Sn2Mo2S7Te (Cm), Se substituting for S (site 4 of 5), 1 in 28 by PBEsol → average DOS within approximately ±0.4 eV of the Fermi level 0.415 states/eV per atom
Cu$_{3}$La$_{3}$Mg$_{3}$As$_{2}$P$_{4}$ (Cm, monoclinic) by PBE0 (remark: doubtful: it includes the strain energy of another functional's geometry) → alloy formation enthalpy from the P3m1 parent compounds MgLaCuP$_{2}$ and MgLaCuAs$_{2}$ 2.262 meV per atom
CuAgW (I4mm, tetragonal), (100)-oriented surface, 10.9 Å slab by PBEsol → surface energy per unit area 2.10 J/m2
AlPtRh$_{2}$ (I$\bar{4}$m2, tetragonal) by HSE06 → average DOS within approximately ±0.4 eV of the Fermi level 0.744 states/eV per atom
natisite-type TiNa$_{2}$GeO$_{5}$, neutral Vac$_\text{Ti}$ center, 36 atoms/cell by r²SCAN → total magnetization of the cell 4 μ_B
Ti$_{3}$PN (Cmcm, orthorhombic) by PET-MAD-S 1.6 (machine-learned potential) → formation energy from the elements -1.55 eV/atom
Al$_{2}$CoHf (Cmcm, orthorhombic) by HSE06 → average DOS within approximately ±0.2 eV of the Fermi level 0.353 states/eV per atom
FeScSi (I4/mmm, tetragonal) by r²SCAN → volume per atom 15.5 Å^3/atom
Hg$_{6}$Cd$_{4}$Se$_{4}$Te$_{5}$S (Pm, monoclinic) by sX-LDA → calculated energy gap 0.00 eV
NiMn$_{3}$ (I4/mmm, tetragonal), (100)-oriented surface, 3.5 Å slab by AM05 (remark: doubtful) → average DOS within approximately ±0.2 eV of the Fermi level 0.891 states/eV per atom, spin polarisation in the vicinity of the Fermi level -50.33 %
CdCa$_{2}$SbBr$_{3}$ (P4/mmm, tetragonal) by SCAN → average DOS within approximately ±0.4 eV of the Fermi level 0.174 states/eV per atom
In$_{2}$AuPt$_{2}$La$_{3}$Mg (Amm2, orthorhombic), (010)-oriented surface, 13.2 Å slab by EV93 → calculated energy gap 0.00 eV
Nb3Te4 (P63/m), S substituting for Te (6-fold site), 1 in 16 by MS0 (remark: doubtful: it includes the strain energy of another functional's geometry) → substitution energy -0.84 eV
Sr2AgB2S6 (C2/m) by r²SCAN → 589 nm reflectivity 10.12 %, index of refraction n for 589 nm light 1.866, optical constant k at λ = 589 nm 0.300, index of refraction n for 193 nm light 2.428, optical constant k at λ = 193 nm 1.299
Al$_{2}$Ag$_{2}$STe$_{3}$ (C2, monoclinic) by LDA → formation energy from the elements -0.39 eV/atom
ordered ZrSe$_{0.5}$Te$_{1.5}$ (Pm, monoclinic) by rVV10 → volume per atom 30.2 Å^3/atom
CaGe$_{2}$P$_{2}$ (R$\bar{3}$m, rhombohedral), Sn$_\text{Ge}$ center, substitution level 1/14 by LDA → average DOS within approximately ±0.4 eV of the Fermi level 0.118 states/eV per atom
OsCrKO$_{6}$ (P312, trigonal), (11$\bar{2}$0)-oriented surface, 5.1 Å slab by LDA (remark: not the ground state) → electron affinity χ 4.86 eV
Heusler Co$_{2}$MnSi (Fm$\bar{3}$m, cubic), In$_\text{Mn}$ center, substitution level 1/8 by PBEsol (remark: doubtful: the average over energy may be far from the value at the Fermi level itself, and can even change the other way) → spin polarisation in the vicinity of the Fermi level 53.99 %
Pt2Cu (Cmcm), (001) surface, 7.7 Å film by PBEsol → WF 5.43 eV
lithium ozonide (Imm2, orthorhombic) by HISS → average DOS within approximately ±0.2 eV of the Fermi level 0.131 states/eV per atom
CuGe2P3 (Cc) by r2SCAN+D3(BJ)-ATM → volume per atom 18.9 Å^3/atom
InSc$_{6}$YN$_{8}$ (R3m, rhombohedral), neutral Vac$_\text{Sc}$ center (site 4 of 6), 48 atoms/cell by HSE06 (remark: doubtful: the moment doesn't fit the electron count, so bands are partly filled on this k-mesh) → calculated max. energy gap near E$_{F}$ 1.259 eV, calculated ε(lowest unoccupied) − ε(highest occupied) 0.000 eV, total magnetization of the cell 2.5 μ_B, largest on-site spin moment 0.480 μ_B
antimony telluroiodide (C2/m, monoclinic), neutral Te$_\text{Sb}$ center, relative to the pure elements, supercell of 36 atoms by SevenNet-l3i5+D3(BJ) (machine-learned potential) → formation energy E$_{f}$ 0.61 eV
AlCuTi (Imma, orthorhombic), Ga$_\text{Al}$ center, substitution level 1/12 by r²SCAN → substitution energy -0.01 eV
Fe$_{6}$BSiGe (P$\bar{6}$, hexagonal) by WC → average DOS within approximately ±0.4 eV of the Fermi level 0.689 states/eV per atom, spin polarisation in the vicinity of the Fermi level -41.58 %, largest on-site spin moment 2.169 μ_B, magnetocrystalline anisotropy energy E$_{MCA}$ (positive favors an easy axis) 0.008 meV per atom, magnetocrystalline anisotropy energy density (positive for an easy axis) 0.114 MJ/m³, m$_{L}$ (most magnetic element) 0.060 μ_B
TiEuO$_{3}$Cl (C2/m, monoclinic), (110)-oriented surface, 10.7 Å slab by HSE06 (remark: doubtful) → calculated energy gap 2.68 eV
Ni$_{5}$As (C2/m, monoclinic), (110)-oriented surface, 8.1 Å slab by r2SCAN+rVV10 → WF 5.03 eV
NiBa$_{4}$O$_{6}$ (R$\bar{3}$c, rhombohedral), neutral Vac$_\text{O}$ center, 44 atoms/cell by r2SCAN0 → total magnetization of the cell 2 μ_B, largest on-site spin moment 1.081 μ_B
GaCoTi$_{2}$ (P4/mmm, tetragonal), (110)-oriented surface, 9.8 Å slab by r2SCAN+rVV10 → average DOS within approximately ±0.2 eV of the Fermi level 0.939 states/eV per atom
Au$_{4}$Pt$_{4}$Ti (Cm, monoclinic) by SevenNet-0 (machine-learned potential) → G$_{Hill}$ 26.10 GPa, aggregate Young's modulus Y (VRH) 74.79 GPa, Γ-point frequency of the computational cell's topmost phonon branch 148.4 cm^-1, alloy formation enthalpy from the I4/mmm parent compounds TiPt$_{8}$ and TiAu$_{8}$ 8.550 meV per atom, polycrystalline Poisson's ratio ν (Hill average) 0.432, aggregate compressional wave velocity V$_{P}$ 3.486 km s⁻¹
NiCo$_{4}$Fe$_{5}$ (P4/m, tetragonal) by r²SCAN → average DOS within approximately ±0.4 eV of the Fermi level 0.646 states/eV per atom, spin polarisation in the vicinity of the Fermi level -59.35 %, largest on-site spin moment 2.993 μ_B